Simulation summary

[GGA-PBEsol] KSrI3 (space group P4/mbm) (remark: doubtful: it includes the strain energy of another functional's geometry): ΔHf = -1.75 eV/atom
[PET-MAD-S 1.6 (machine-learned potential)] Sn4SSeTe2 (space group Pmm2, no. 25): ΔHf = -0.33 eV/atom
[LAK] YScGaN3 (space group P3m1): ΔHf = -1.29 eV/atom
[PET-MAD-S 1.6+D3(BJ) (machine-learned potential)] AlGa2N3 (aluminum gallium nitride) (space group P3m1, no. 156): ΔHf = -1.04 eV/atom
[GGA-PBE] Mn-Fe-Co compound Mn2FeCo (space group P4/mmm, no. 123): ΔHf = 0.04 eV/atom
[revTPSS] MoReS4 (molybdenum rhenium sulfide) (space group R3m, no. 160) (remark: doubtful: it includes the strain energy of another functional's geometry): ΔHf = -0.55 eV/atom
[r²SCAN] Mg2CdZnSe4 (magnesium cadmium zinc selenide) (space group P3m1, no. 156) (remark: doubtful: it includes the strain energy of another functional's geometry): ΔHf = -1.12 eV/atom
[GGA-PBEsol] Ag-Cu-Sn compound Ag3Cu3Sn2 (space group Pm, no. 6) (remark: doubtful: it includes the strain energy of another functional's geometry): ΔHf = 0.06 eV/atom
[r²SCAN] La2NiO4 (lanthanum nickel oxide) (space group Fmmm, no. 69): ΔHf = -3.03 eV/atom
[GGA-PBE] In2PSb (space group P3m1, no. 156): ΔHf = -0.11 eV/atom
[r²SCAN] SnGeO4 (space group Immm, no. 71): ΔHf = -1.79 eV/atom
[PET-MAD-S 1.6 (machine-learned potential)] TiMoSe4 (titanium molybdenum selenide) (space group Imma, no. 74): ΔHf = -0.83 eV/atom
[LDA] Ti-Re-Fe-Co compound TiReFeCo (space group P4mm, no. 99): ΔHf = -0.09 eV/atom
[SevenNet-l3i5+D3(BJ) (machine-learned potential)] SrZrO3 (strontium zirconium oxide) (space group P4mm, no. 99): ΔHf = -3.28 eV/atom; vs expt.: SrZrO3 (Pnma): formation enthalpy = -1778.2 kJ/mol (298 K)
[SCAN] In4Ga2P3As3 (space group Cm, no. 8) (remark: doubtful: it includes the strain energy of another functional's geometry): ΔHf = -0.34 eV/atom
[GGA-PBE] Cr2Nb3N5 (chromium niobium nitride) (space group P-6m2, no. 187) (remark: doubtful: it includes the strain energy of another functional's geometry): ΔHf = -0.99 eV/atom
[LDA] Na-Mg-Pb compound Na2MgPb (space group P63/mmc, no. 194) (remark: doubtful: it includes the strain energy of another functional's geometry): ΔHf = -0.18 eV/atom
[GGA-PBE] BiSbAs2O10 (space group P-1): ΔHf = -1.07 eV/atom
[BLYP] LaYAl2O6 (lanthanum yttrium aluminum oxide) (space group P4/mmm, no. 123) (remark: doubtful: it includes the strain energy of another functional's geometry): ΔHf = -3.34 eV/atom
[revTPSS] Ir-Pt compound IrPt (space group Pm-3m, no. 221): ΔHf = 0.41 eV/atom
[r²SCAN] Ce2CoZrO6 (space group Fm-3m) (remark: doubtful: it includes the strain energy of another functional's geometry): ΔHf = -2.92 eV/atom
[GGA-PBE] TaVS5 (tantalum vanadium sulfide) (space group Pmn21, no. 31): ΔHf = -0.61 eV/atom
[GGA-PBE] TlAlPAs (space group Pmn21, no. 31): ΔHf = -0.17 eV/atom
[PBE+U] MnTaF6 (space group P42/mcm): ΔHf = -3.15 eV/atom